| Compound | Case | Theory | Remark | Result |
|---|---|---|---|---|
| decomposition of chemisorbed or physisorbed NH2NH to surface-bound NH2N and H on N/Ti-terminated TiN(100) | - | rev-vdW-DF2 | - | r(N···H) of the scissile bond in the transition structure 1.50 Å; rigid-slab imaginary frequency at the first-order saddle point, given as a positive number 417 cm-1; Bader charge on the adsorbate in the transition state (net) -0.45 e; ZPE correction to the forward barrier -0.11 eV |
| the reaction NH3* → NH2* + H* on Ru(10-11) | - | rev-vdW-DF2 | - | r(N···H) of the scissile bond in the transition structure 1.40 Å; rigid-slab imaginary frequency at the first-order saddle point, given as a positive number 1154 cm-1; Bader charge on the adsorbate in the transition state (net) -0.11 e; ZPE correction to the forward barrier -0.17 eV |
| transformation of surface-bound Mo(NH3)Cl2 into surface-bound Mo(HCl)(NH2)Cl on the Mo/N-terminated (001) facet of β-phase Mo2N | - | rev-vdW-DF2 | - | r(N···H) of the scissile bond in the transition structure 1.97 Å; Cl–H distance in the transition state, forming bond 1.32 Å; rigid-slab imaginary frequency at the first-order saddle point, given as a positive number 236 cm-1; Bader charge on the adsorbate in the transition state (net) -0.43 e; ZPE correction to the forward barrier -0.16 eV |
| the reaction N2H4* → NH2NH* + H* on Mo(110) precovered with 10.7 F per nm² | 1.12 nm² cell | rev-vdW-DF2 | the layer has a lower arrangement that the search missed; the layer rearranges into a higher form than its reference, and a lower one may exist | r(N···H) of the scissile bond in the transition structure 1.32 Å; rigid-slab imaginary frequency at the first-order saddle point, given as a positive number 1224 cm-1; Bader charge on the adsorbate in the transition state (net) -0.14 e; ZPE correction to the forward barrier -0.20 eV |